At the DFT (r2SCAN) level, In at the Σ11 (332)[1-10] symmetric tilt grain boundary in fcc Cu (substituting on the most open Cu site, one solute atom per 1.20 nm²) (remark: this method missed its lab check) shows a dopant or impurity segregation energy, bulk Cu substitutional site as zero (negative if trapped) of -0.67 eV.
At the r2SCAN+rVV10 level, Ti at the coincidence interface of Cu(111) with two sheets of 2H-MoS2 (substituting on the most compressed Cu site, one solute atom per 1.04 nm², matched at 19:12 surface cells, rotated by 6.6°, MoS2 strained by -0.2% and -0.2%) (remark: not checked against measurements; an idealized interface, with no sites tried inside the MoS2) shows a dopant or impurity segregation energy, bulk Cu substitutional site as zero (negative if trapped) of 0.00 eV.
At the DFT (r2SCAN) level, Hf at the Cu(111)/TaN(0001) coincidence interface with N-terminated WC-type TaN (one solute atom per 0.66 nm², matched at 4:3 surface cells, rotated by 30°, TaN strained by -0.6% and -0.6%) (remark: not checked against measurements; an idealized interface, with no sites tried inside the TaN; may depend strongly on the coverage; the two sides sheared, so it depends on the coverage) shows a minimum segregation energy over all sites, relative to a substitutional site in bulk Cu (negative if bound) of -3.06 eV.
At the DFT (r2SCAN) level, magnesium at the coincidence-lattice interface between Cu(111) and the C-terminated ($\bar{1}$$\bar{1}$$\bar{1}$) face of cubic 3C-SiC (one solute atom per 0.72 nm², matched at 13:9 surface cells, rotated by 13.9°, SiC strained by -1.4% and -1.4%) (remark: not checked against measurements; an idealized interface, with no sites tried inside the SiC) shows a minimum segregation energy over all sites, relative to a substitutional site in bulk Cu (negative if bound) of -1.05 eV.
According to DFT (r2SCAN), Ir at the coincidence interface of Cu(111) with N-terminated TiN(111) (substituting on the most compressed Cu site, one solute atom per 0.66 nm², matched at 4:3 surface cells, rotated by 30°, TiN strained by -2.4% and -2.4%) (remark: not checked against measurements; an idealized interface, with no sites tried inside the TiN) has a dopant or impurity segregation energy, bulk Cu substitutional site as zero (negative if trapped) of 0.79 eV.